Computed values

When Se on Si's site next to Se on Si's site in diamond cubic Si (Fd-3m) (charge +1, spin 1/2, about D3d symmetry, nucleus: Se with 3 Si at 2.40 Å, part of the defect, 2.4 Å from the atom with the most spin, mean of 2 alike) is calculated with DD-PBE0 on HSE06 geometries (remark: probably depends on the cell's size; sensitive to the k-mesh; the isotropic part lacks core polarization), the isotropic ⁷⁷Se hyperfine coupling a is 571 MHz and the axial ⁷⁷Se hyperfine coupling b (A∥ = a + 2b) is 3.88 MHz.